{"compound": "PtTe", "system": "nanosheet, parallel bilayer, Te-on-Te stacking", "method": "WC", "density of states within about 0.2 eV of the Fermi level [states/eV per atom]": 0.550}
{"compound": "AgCuNiIn", "space_group": "P4/mmm, no. 123", "system": "SL with (m, n) = (2, 2)", "method": "PBE", "calculated band gap [eV]": 0.00}
{"compound": "MoTe2 (molybdenum(IV) telluride)", "system": "nanosheet, 180°-twisted bilayer with Te in the hollow position", "method": "LDA", "electron affinity [eV]": 4.04}
{"compound": "MgCdSi2As2P2", "space_group": "P-4, no. 81", "system": "SL with (m, n) = (2, 2)", "method": "r²SCAN", "hole mass (harmonic mean over directions) [m_e]": 0.302}